Hf4N8Zr3 in No. 12, dilute limit of F doping
functional: LDA
heat of solution of F on N's site: -1.68 eV
heat of solution of F on N's site at saturation: 2.58 eV
change of volume by one atom of F on N's site: 2.8 Å³

N8Zr7 in No. 2, dilute limit of F doping
functional: r²SCAN
heat of solution of F on N's site: -2.53 eV
heat of solution of F on N's site at saturation: 2.09 eV
change of volume by one atom of F on N's site: 3.3 Å³